Calculated properties

- InGaSTe [P-3m1]: rVV10 Voigt–Reuss–Hill shear modulus 13.33 GPa, VRH-averaged elastic modulus E 34.53 GPa, C<sub>11</sub> 55.64 GPa, C<sub>12</sub> 22.35 GPa, C<sub>13</sub> 15.84 GPa, C<sub>33</sub> 38.93 GPa
- Zn<sub>2</sub>Ge<sub>3</sub>O<sub>8</sub> [C2/m, No. 12]: MACE-MPA-0 (machine-learned potential) Voigt–Reuss–Hill shear modulus 39.43 GPa, VRH-averaged elastic modulus E 108.0 GPa, ν<sub>H</sub> 0.369, longitudinal wave speed c<sub>L</sub> in a polycrystal 5.827 km/s, transverse acoustic velocity v<sub>T</sub> in polycrystalline form 2.656 km/s, Debye temperature Θ<sub>D</sub> from the average sound velocity 402.1 K
- Zr<sub>4</sub>AsSe<sub>2</sub>S<sub>3</sub> [C2/m, No. 12]: SevenNet-0 (machine-learned potential) Voigt–Reuss–Hill shear modulus 26.93 GPa, VRH-averaged elastic modulus E 70.26 GPa, frequency of the highest optical mode at Γ in the computed cell 294.3 cm-1, enthalpy of mixing ΔH<sub>mix</sub> from the C2/m end members Zr<sub>4</sub>AsSe<sub>5</sub> and Zr<sub>4</sub>AsS<sub>5</sub> -9.808 meV atom⁻¹, ν<sub>H</sub> 0.305, longitudinal wave speed c<sub>L</sub> in a polycrystal 4.337 km/s
- intermetallic Mg<sub>5</sub>PdIn<sub>2</sub> [I4/mmm, No. 139]: PET-OMAD-S (machine-learned potential) Voigt–Reuss–Hill shear modulus 24.51 GPa, VRH-averaged elastic modulus E 63.79 GPa, frequency of the highest optical mode at Γ in the computed cell 301.0 cm-1, enthalpy of mixing ΔH<sub>mix</sub> from the Pm-3m end members Pd<sub>3</sub>In and Mg<sub>3</sub>In -57.76 meV atom⁻¹, ν<sub>H</sub> 0.301, longitudinal wave speed c<sub>L</sub> in a polycrystal 4.245 km/s
- intermetallic Ni<sub>8</sub>Cu<sub>3</sub> [C2/m, No. 12]: EAM (force field) Voigt–Reuss–Hill shear modulus 80.76 GPa, VRH-averaged elastic modulus E 208.3 GPa, ν<sub>H</sub> 0.290, longitudinal wave speed c<sub>L</sub> in a polycrystal 5.523 km/s, transverse acoustic velocity v<sub>T</sub> in polycrystalline form 3.004 km/s, Debye temperature Θ<sub>D</sub> from the average sound velocity 446.8 K
- intermetallic MoMnFeAl [F-43m, No. 216]: MACE-MPA-0 (machine-learned potential) Voigt–Reuss–Hill shear modulus 79.16 GPa, VRH-averaged elastic modulus E 209.0 GPa, C<sub>11</sub> 262.1 GPa, C<sub>12</sub> 159.3 GPa, C<sub>44</sub> 105.8 GPa, ν<sub>H</sub> 0.320
- Cr3Si-type Ta<sub>3</sub>Pt: MACE-MPA-0 (machine-learned potential) Voigt–Reuss–Hill shear modulus 105.1 GPa, VRH-averaged elastic modulus E 282.9 GPa, C<sub>11</sub> 493.6 GPa, C<sub>12</sub> 210.6 GPa, C<sub>44</sub> 86.06 GPa, ν<sub>H</sub> 0.345
- Cu4ZnCdGe2Se8 [Amm2]: PET-OMat-S (machine-learned potential) Voigt–Reuss–Hill shear modulus 24.40 GPa, VRH-averaged elastic modulus E 64.10 GPa, frequency of the highest optical mode at Γ in the computed cell 258.1 cm-1, enthalpy of mixing ΔH<sub>mix</sub> from the Fmm2 end members Cu<sub>2</sub>ZnGeSe<sub>4</sub> and Cu<sub>2</sub>CdGeSe<sub>4</sub> 3.119 meV atom⁻¹, ν<sub>H</sub> 0.313, longitudinal wave speed c<sub>L</sub> in a polycrystal 4.076 km/s
- intermetallic TiMnAl<sub>2</sub> [P4/mmm, No. 123]: PET-OMat-S (machine-learned potential) Voigt–Reuss–Hill shear modulus 75.98 GPa, VRH-averaged elastic modulus E 187.4 GPa, C<sub>11</sub> 225.6 GPa, C<sub>12</sub> 45.22 GPa, C<sub>13</sub> 89.69 GPa, C<sub>33</sub> 155.0 GPa
- intermetallic Mg<sub>4</sub>CuIn [C2/c, No. 15]: MACE-MPA-0 (machine-learned potential) Voigt–Reuss–Hill shear modulus 11.15 GPa, VRH-averaged elastic modulus E 30.55 GPa, ν<sub>H</sub> 0.370, longitudinal wave speed c<sub>L</sub> in a polycrystal 3.880 km/s, transverse acoustic velocity v<sub>T</sub> in polycrystalline form 1.765 km/s, Debye temperature Θ<sub>D</sub> from the average sound velocity 213.7 K
- Hf<sub>7</sub>ZrFe<sub>2</sub>Ni<sub>2</sub>As<sub>4</sub> [Cm, No. 8]: PET-OMat-S (machine-learned potential) Voigt–Reuss–Hill shear modulus 69.58 GPa, VRH-averaged elastic modulus E 179.6 GPa, frequency of the highest optical mode at Γ in the computed cell 270.6 cm-1, enthalpy of mixing ΔH<sub>mix</sub> from the Pm end members Zr<sub>4</sub>FeNiAs<sub>2</sub> and Hf<sub>4</sub>FeNiAs<sub>2</sub> 3.437 meV atom⁻¹, ν<sub>H</sub> 0.290, longitudinal wave speed c<sub>L</sub> in a polycrystal 4.596 km/s
- Y<sub>3</sub>Zn<sub>2</sub>Si<sub>4</sub> (yttrium zinc silicide) [C2/m, No. 12]: PET-OMat-S (machine-learned potential) Voigt–Reuss–Hill shear modulus 65.19 GPa, VRH-averaged elastic modulus E 157.8 GPa, ν<sub>H</sub> 0.210, longitudinal wave speed c<sub>L</sub> in a polycrystal 6.028 km/s, transverse acoustic velocity v<sub>T</sub> in polycrystalline form 3.653 km/s, Debye temperature Θ<sub>D</sub> from the average sound velocity 448.4 K
- YSc6N7 [Immm]: SevenNet-0+D3(BJ) (machine-learned potential) Voigt–Reuss–Hill shear modulus 105.6 GPa, VRH-averaged elastic modulus E 268.9 GPa, ν<sub>H</sub> 0.273
- Cs<sub>2</sub>CaZn<sub>2</sub>Se<sub>4</sub> (cesium calcium zinc selenide) [C2/m, No. 12]: r²SCAN Voigt–Reuss–Hill shear modulus 17.02 GPa, VRH-averaged elastic modulus E 42.35 GPa, ν<sub>H</sub> 0.244, longitudinal wave speed c<sub>L</sub> in a polycrystal 3.292 km/s, transverse acoustic velocity v<sub>T</sub> in polycrystalline form 1.914 km/s, Debye temperature Θ<sub>D</sub> from the average sound velocity 203.7 K
- In<sub>3</sub>AlGaP<sub>5</sub> (indium aluminum gallium phosphide) [C222<sub>1</sub>, No. 20]: SevenNet-0 (machine-learned potential) Voigt–Reuss–Hill shear modulus 28.73 GPa, VRH-averaged elastic modulus E 74.91 GPa, frequency of the highest optical mode at Γ in the computed cell 366.4 cm-1, enthalpy of mixing ΔH<sub>mix</sub> from the I-4m2 end members In<sub>3</sub>Ga<sub>2</sub>P<sub>5</sub> and In<sub>3</sub>Al<sub>2</sub>P<sub>5</sub> -1.390 meV atom⁻¹, ν<sub>H</sub> 0.304, empirical Vickers hardness estimate 4.338 GPa
- Al<sub>4</sub>PAsSb<sub>2</sub> [P3m1, No. 156]: PET-OMAD-S+D3(BJ) (machine-learned potential) Voigt–Reuss–Hill shear modulus 28.90 GPa, VRH-averaged elastic modulus E 75.44 GPa, C<sub>11</sub> 101.0 GPa, C<sub>12</sub> 47.85 GPa, C<sub>13</sub> 39.72 GPa, C<sub>33</sub> 126.2 GPa